Calculated properties

DFT-LDA run on HgZn4STe4 (R3m), (11-20) surface, 8.5 Å film finished: CBM depth below vacuum = 3.93 eV